Calculated properties

According to r2SCAN+rVV10, triclinic Mo4SSe3Te4 (P1, no. 1) has a calculated widest gap in the density of states around E_F of 0.592 eV and a calculated energy of the lowest unoccupied state relative to the highest occupied state of 0.592 eV.